Simulation summary

DFT (PBEsol) predicts that Al4ZnSb4Te (R3m) has a ΔE_f of -0.16 eV per atom.

DFT (r2SCAN) predicts that Fe3Ni4Co (Cmm2) (remark: doubtful: it includes the strain energy of another functional's geometry) has a ΔE_f of -0.04 eV per atom.

OFR2 predicts that CrMgH6 (R-3) (remark: doubtful: it includes the strain energy of another functional's geometry) has a ΔE_f of 0.23 eV per atom.

SG4 gives Ge4Si7C (Pm) (remark: doubtful: it includes the strain energy of another functional's geometry) a ΔE_f of 0.17 eV per atom.

optB88-vdW predicts that Ir5Nb2Ta2 (Immm) (remark: doubtful: it includes the strain energy of another functional's geometry) has a ΔE_f of -0.53 eV per atom.

AM05 gives ordered Hf0.25Zr1.75N2O (Imm2) (remark: doubtful: it includes the strain energy of another functional's geometry) a ΔE_f of -2.14 eV per atom.

DFT (r2SCAN) predicts that CaLaGdCu6 (P6/mmm) has a ΔE_f of -0.14 eV per atom.

DFT (PBEsol) predicts that CaNi3Si2 (P6/mmm) has a ΔE_f of -0.65 eV per atom.